Computed values

- YPd2Ga intermetallic, film with its surfaces parallel to the (100) planes, roughly 7 angstroms thick: DFT-LDA electron work function 4.64 eV
- orthorhombic Hf3NiGe2 (hafnium nickel germanide) (space group Pnma), (100) slab, film 10.6 angstroms in thickness: vdW-DF3-opt2 electron work function 4.45 eV
- monoclinic FeTaTe3 (iron tantalum telluride) (space group P21/m), freestanding sheet, 2L: rev-vdW-DF2 electron work function 4.93 eV
- Ti2TaBi intermetallic, film with its surfaces parallel to the (110) planes, ≈12 Å thick, Bi → P substitution at the outermost Bi sites: HSE12s electron work function 4.02 eV
- Ti4RuAlN2 (space group P-6m2), (11-20) surface, 5.9 Å film: HSE06 hybrid DFT electron work function 3.37 eV
- orthorhombic TiSi (titanium silicide) (space group Cmmm), (100) slab, film 9.0 angstroms in thickness: DFT (PBEsol) electron work function 3.96 eV
- tetragonal CaMgY2 intermetallic (space group P4/mmm), (110) slab, film 10.6 angstroms in thickness: WC electron work function 2.24 eV
- Ti2NbPd8 (space group C2/m), (001) surface, 12.0 Å film: HSE06 hybrid DFT electron work function 4.04 eV
- tetragonal TlCuF3 (thallium copper fluoride) (space group I4/mcm), (100) slab, film 8.9 angstroms in thickness: DFT (PBEsol) electron work function 6.30 eV
- Mg3YCu3 (space group P63/m), (0001) surface, 8.7 Å film: DFT-LDA electron work function 3.26 eV
- Co4NiAl5 (space group P4/mmm), (110) surface, 8.0 Å film: DFT-LDA electron work function 4.97 eV
- tetragonal VNi2Al intermetallic (space group P4/mmm), (110) slab, film 7.5 angstroms in thickness: DFT-LDA electron work function 4.76 eV